Simulation summary

According to PBEsol, ordered CdS0.5Te0.5 in P3m1, no. 156 (-0.75% biaxial strain in the (0001) plane, indexed on the ordered cell) has a calculated energy of the lowest unoccupied state relative to the highest occupied state of 0.000 eV and a calculated largest Eg near the Fermi energy of 0.413 eV. At the PBEsol level, a neutral Si-site vacancy (site 4 of 5) in ordered Ge0.375Si0.625 in Pm, no. 6 (calculated in a cell of 32 atoms) shows a calculated energy of the lowest unoccupied state relative to the highest occupied state of 0.000 eV. According to LDA, As on the Te site (site 1 of 3) in ordered MoSe0.5Te1.5 in P21/m, no. 11 (As doping level: 16.7%) has a calculated energy of the lowest unoccupied state relative to the highest occupied state of 0.000 eV. According to PBE, a neutral Cu interstitial in rock-salt SnSe in Fm-3m (32-atom cell) has a calculated energy of the lowest unoccupied state relative to the highest occupied state of 0.000 eV. According to LDA, Sb on the Pb site (next to 2 S and 4 Se) in ordered PbS0.5Se0.5 in P4mm, no. 99 (substituted fraction x = 1/16) has a calculated energy of the lowest unoccupied state relative to the highest occupied state of 0.000 eV. According to PBE0, AuF4Na in I4/mcm, no. 140 has a calculated energy of the lowest unoccupied state relative to the highest occupied state of 4.699 eV. According to PBE, Zr substituting for Sc (site 1 of 2) in Sc4AlN5 in R-3m (25% Zr) has a calculated energy of the lowest unoccupied state relative to the highest occupied state of 0.000 eV. At the LDA level, N on the O site (next to 2 Ca and 2 Zn) in CaO4Zn3 in Amm2, no. 38 (N doping level: 25%) shows a calculated energy of the lowest unoccupied state relative to the highest occupied state of 0.000 eV. According to GFN1-xTB (tight binding), a neutral Ge vacancy in GeSi2 in P-3m1 (under -1.2% of biaxial strain in the (0001) plane ({111} on the underlying cubic axes), 54-atom cell) has a calculated energy of the lowest unoccupied state relative to the highest occupied state of 0.000 eV. At the PBE+D3(BJ) level, a neutral Te-site vacancy in ordered SnS1.5Te0.5 in R-3m, no. 166 (calculated in a cell of 24 atoms) shows a calculated energy of the lowest unoccupied state relative to the highest occupied state of 0.119 eV. At the LDA level, Sn2STe in R-3m shows a calculated energy of the lowest unoccupied state relative to the highest occupied state of 0.000 eV. At the PBEsol level, a neutral In-on-Al antisite in AlAs3GaIn in P3m1, no. 156 (calculated in a cell of 24 atoms) shows a calculated energy of the lowest unoccupied state relative to the highest occupied state of 0.116 eV.